Computed values

| Crystal | Space group | System | Functional | Remark | Surface energy γ [J/m²] |
|---|---|---|---|---|---|
| (101)-oriented BaTl8 surface | I4/mmm, #139 | - | r2SCAN+rVV10 | - | 0.56 |
| (210)-oriented ReSi surface | P213, #198 | - | DFT (r2SCAN) | - | 2.62 |
| (112)-oriented Ga16Ge8TeS7 surface | I-4, #82 | - | DFT (r2SCAN) | - | 0.74 |
| CuGa3(NO2)4(NO3)16 | C2 | (001) surface | r2SCAN+rVV10 | may be polar | 0.31 |
| (010)-oriented SrAl2O4 surface | P21/c, #14 | - | DFT (r2SCAN) | - | 1.47 |
| (11-22)-oriented Pd2BiTe surface | P-6m2, #187 | - | RPBE | - | 0.38 |
| (116)-oriented Ca2ScPt7As3 surface | I-4m2, #119 | - | r2SCAN+rVV10 | - | 1.40 |
| (110)-oriented CdZn2O3 surface | Cmc21, #36 | - | DFT (r2SCAN) | - | 1.07 |
| (100)-oriented orthorhombic HoRhO3 surface | - | - | DFT (r2SCAN) | - | 1.89 |
| (130)-oriented Ta2Ni7 surface | C2/m, #12 | spin polarization neglected | DFT (r2SCAN) | - | 2.60 |
| CsK4Bi4 | C2/m | (101) surface | r2SCAN+rVV10 | - | 0.30 |
| (100)-oriented SrMgP2O7 surface | P21/c, #14 | - | DFT (r2SCAN) | - | 0.72 |
| (100)-oriented TaVC surface | P2/m, #10 | - | DFT (r2SCAN) | - | 2.93 |
| (100)-oriented PrPt4In surface | F-43m, #216 | - | DFT (r2SCAN) | - | 1.26 |
| (10-1)-oriented LaPO surface | P21/m, #11 | - | DFT (r2SCAN) | - | 0.78 |
| (001)-oriented Zr3Mn2Ni4 surface | P-1, #2 | - | DFT (r2SCAN) | - | 2.05 |
| (111)-oriented Zr3Zn3N surface | Fd-3m, #227 | - | r2SCAN+rVV10 | - | 2.04 |
| (201)-oriented Sr8Ga7 surface | P213, #198 | - | DFT (r2SCAN) | - | 0.65 |
| (112)-oriented scheelite-type ScVO4 surface | - | - | DFT (r2SCAN) | - | 0.91 |
| (151)-oriented LaGeBi surface | Cmcm, #63 | - | r2SCAN+rVV10 | - | 0.91 |
| (0001)-oriented InAsTe3 surface | R3m, #160 | - | DFT (r2SCAN) | - | 0.06 |
| (0001)-oriented TiNb3Al2C2 surface | P3m1, #156 | - | DFT (r2SCAN) | - | 2.27 |
| TaMoB | Cmcm | (130) surface | DFT (r2SCAN) | - | 3.72 |
| (221)-oriented Pd3Sb surface | Pmma, #51 | - | DFT (r2SCAN) | - | 1.11 |
| (107)-oriented MoSi2-type Ti2Pd surface | I4/mmm, #139 | - | DFT (r2SCAN) | - | 2.07 |
| (100)-oriented cubic CrN surface | - | - | DFT (r2SCAN) | - | 1.77 |
| (010)-oriented Ru5Rh7 surface | Cmmm, #65 | - | RPBE | - | 2.28 |
| (001)-oriented Ag16Zn8CoSn7Te8S24 surface | Cm, #8 | - | r2SCAN+rVV10 | - | 0.53 |
| Gd8CoAl7O24 | P-1 | (20-3) surface | DFT (r2SCAN) | - | 1.59 |
| (010)-oriented Ra8In8O19 surface | Cm, #8 | - | DFT (r2SCAN) | perhaps lowered by a distortion | 1.02 |
| (01-1)-oriented MoSi8As7S8 surface | P1, #1 | - | r2SCAN+rVV10 | - | 0.26 |
| (10-11)-oriented hcp Hf surface | - | - | DFT (r2SCAN) | - | 1.98 |